rocksalt MgO, C$_\text{O}$ | DD-RSH-CAM | minimum C–Mg interatomic distance in charge state 0: 2.19 Å | distance of the C atom from the lattice site, charge 0: 0.00 Å | minimum C–Mg interatomic distance in charge state -1: 2.12 Å | distance of the C atom from the lattice site, charge -1: 0.00 Å | minimum C–Mg interatomic distance in charge state -2: 2.06 Å | distance of the C atom from the lattice site, charge -2: 0.00 Å